Calculated properties

r2SCAN predicts that tetragonal AlFe6Si (space group P4/mmm) has a formation enthalpy of -0.18 eV atom⁻¹.

r2SCAN gives G-phase Al12Mn a formation enthalpy of -0.07 eV atom⁻¹.

r²SCAN+rVV10 predicts that orthorhombic GaScSeTe2 (space group Cmc21) has a formation enthalpy of -1.05 eV atom⁻¹.

r2SCAN predicts that orthorhombic GaHf3In2 (space group Pmm2) has a formation enthalpy of -0.33 eV atom⁻¹.